First-principles data

Formula & Method & Remark & Downhill hop rate across the step edge, per path, 25 °C [s⁻¹] & Downhill hop rate across the step edge, per path, 100 °C [s⁻¹] & Downhill hop rate across the step edge, per path, 250 °C [s⁻¹] & Downhill hop rate across the step edge, per path, 400 °C [s⁻¹] \\
\hline
a single Cr adatom at a close-packed step of W(110) & transition-state theory on r2SCAN+rVV10 & this method missed its lab check on barriers; functionals disagree on its spin; the slab's magnetism may be an artefact & 0.056 & 32 & 45000 & 2.5e+06 \\